Calculated properties

Q: What does scalar-relativistic ωB97M-V give for the strontium–cesium neutral-atom pair in isolation (lowest-lying state found, measured from the free-atom dissociation limit) (remark: not checked against measurements)?
A: The interaction energy at a separation of 1.4 Å is 72.38 eV, the interaction energy at a separation of 1.5 Å is 52.91 eV, the interaction energy at a separation of 1.6 Å is 38.63 eV, the interaction energy at a separation of 1.8 Å is 21.25 eV, the interaction energy at a separation of 2 Å is 12.03 eV and the interaction energy at a separation of 2.2 Å is 7.020 eV.

Task: estimate the scalar-relativistic Hartree-Fock result for the beryllium–cadmium neutral-atom pair in isolation (lowest-lying state found, measured from the free-atom dissociation limit) (remark: not checked against measurements).
Answer: interaction energy at a separation of 0.4 Å 777.3 eV, interaction energy at a separation of 0.45 Å 567.6 eV, interaction energy at a separation of 0.5 Å 427.1 eV, interaction energy at a separation of 0.6 Å 257.3 eV, interaction energy at a separation of 0.7 Å 158.9 eV and interaction energy at a separation of 0.8 Å 97.29 eV

Q: What does scalar-relativistic Hartree-Fock give for the nitrogen–strontium neutral-atom pair in isolation (lowest-lying state found, measured from the free-atom dissociation limit) (remark: not checked against measurements)?
A: The interaction energy at a separation of 0.15 Å is 8893.6 eV, the interaction energy at a separation of 0.2 Å is 5176.8 eV, the interaction energy at a separation of 0.25 Å is 3360.4 eV, the interaction energy at a separation of 0.3 Å is 2242.0 eV, the interaction energy at a separation of 0.35 Å is 1535.0 eV and the interaction energy at a separation of 0.4 Å is 1082.8 eV.

Task: estimate the scalar-relativistic r2SCAN result for the calcium–selenium neutral-atom pair in isolation (lowest-lying state found, measured from the free-atom dissociation limit) (remark: not checked against measurements).
Answer: interaction energy at a separation of 2 Å -1.713 eV and interaction energy at a separation of 2.2 Å -3.299 eV

Task: estimate the scalar-relativistic ωB97M-V result for the nickel–arsenic neutral-atom pair in isolation (lowest-lying state found, measured from the free-atom dissociation limit) (remark: not checked against measurements).
Answer: interaction energy at a separation of 0.6 Å 808.5 eV, interaction energy at a separation of 0.7 Å 468.8 eV, interaction energy at a separation of 0.8 Å 277.9 eV, interaction energy at a separation of 0.9 Å 165.3 eV, interaction energy at a separation of 1 Å 97.36 eV and interaction energy at a separation of 1.1 Å 57.98 eV

Task: estimate the scalar-relativistic MP2 result for an isolated pair of neutral Tc and Ir atoms (lowest electronic state found, relative to the separate atoms) (remark: not checked against measurements; lacks spin-orbit coupling, which matters here; far from CCSD(T), as second order isn't enough).
Answer: interaction energy at a separation of 1.5 Å 13.20 eV and interaction energy at a separation of 1.6 Å 4.873 eV

Task: estimate the scalar-relativistic Hartree-Fock result for the phosphorus–potassium neutral-atom pair in isolation (lowest-lying state found, measured from the free-atom dissociation limit) (remark: not checked against measurements).
Answer: interaction energy at a separation of 0.45 Å 931.1 eV, interaction energy at a separation of 0.5 Å 697.7 eV, interaction energy at a separation of 0.6 Å 424.1 eV, interaction energy at a separation of 0.7 Å 280.4 eV, interaction energy at a separation of 0.8 Å 193.0 eV and interaction energy at a separation of 0.9 Å 133.4 eV

Task: estimate the scalar-relativistic r2SCAN result for the lithium–cesium neutral-atom pair in isolation (lowest-lying state found, measured from the free-atom dissociation limit) (remark: not checked against measurements).
Answer: interaction energy at a separation of 2.4 Å 0.883 eV, interaction energy at a separation of 2.6 Å 0.419 eV, interaction energy at a separation of 2.8 Å 0.066 eV and interaction energy at a separation of 3 Å -0.191 eV

Task: estimate the scalar-relativistic PBE0 result for the germanium–silver neutral-atom pair in isolation (lowest-lying state found, measured from the free-atom dissociation limit) (remark: not checked against measurements).
Answer: interaction energy at a separation of 0.7 Å 696.2 eV, interaction energy at a separation of 0.8 Å 428.9 eV, interaction energy at a separation of 0.9 Å 270.6 eV, interaction energy at a separation of 1 Å 169.9 eV, interaction energy at a separation of 1.1 Å 105.0 eV and interaction energy at a separation of 1.2 Å 65.05 eV

Q: What does scalar-relativistic LDA give for the potassium–bromine neutral-atom pair in isolation (lowest-lying state found, measured from the free-atom dissociation limit) (remark: not checked against measurements)?
A: The interaction energy at a separation of 0.5 Å is 1239.0 eV, the interaction energy at a separation of 0.6 Å is 697.7 eV, the interaction energy at a separation of 0.7 Å is 431.1 eV, the interaction energy at a separation of 0.8 Å is 281.3 eV, the interaction energy at a separation of 0.9 Å is 187.3 eV and the interaction energy at a separation of 1 Å is 124.7 eV.

Task: estimate the scalar-relativistic LDA result for an isolated pair of neutral F and Rh atoms (lowest electronic state found, relative to the separate atoms) (remark: not checked against measurements).
Answer: interaction energy at a separation of 0.5 Å 798.6 eV, interaction energy at a separation of 0.6 Å 427.3 eV, interaction energy at a separation of 0.7 Å 236.0 eV, interaction energy at a separation of 0.8 Å 136.0 eV, interaction energy at a separation of 0.9 Å 80.22 eV and interaction energy at a separation of 1 Å 46.82 eV

Task: estimate the scalar-relativistic PBE0 result for the phosphorus–iron neutral-atom pair in isolation (lowest-lying state found, measured from the free-atom dissociation limit) (remark: not checked against measurements).
Answer: interaction energy at a separation of 0.2 Å 7475.1 eV, interaction energy at a separation of 0.25 Å 4761.7 eV, interaction energy at a separation of 0.3 Å 3112.4 eV, interaction energy at a separation of 0.35 Å 2109.6 eV, interaction energy at a separation of 0.4 Å 1478.8 eV and interaction energy at a separation of 0.45 Å 1062.6 eV